Simulation summary

## Pb₂Lu₂Bi₄O₁₁ (Cm, no. 8)
r2SCAN+U results
shear modulus: 31 GPa
Young's modulus: 80 GPa

## Mg₄Ni₃Pt₉ (Pm3̄m, no. 221)
DFT-r2SCAN results
shear modulus: 79 GPa
Young's modulus: 207 GPa